First-principles data

At the PBEsol ΔSCF on r²SCAN+rVV10 geometries level, a surface Zr atom (bonded to 6 O, and to Cl of the adsorbate; 0.9 Å below the adsorbate-free surface's top heavy atom; one of 2 alike) beside intact adsorbed SiCl4 on bare monoclinic-phase ZrO2 (-111) substrate (areal coverage of 0.75 per square nanometer) (remark: its lab check passed, but had no case like this; its calibration, in a metal, may not carry over; at best metastable, as a reacted form is lower; less sure for a transition metal in a compound) shows a BE(Zr 3d5/2) relative to E_vac of the surface prior to adsorption (single-line experimental calibration) of 186.49 eV.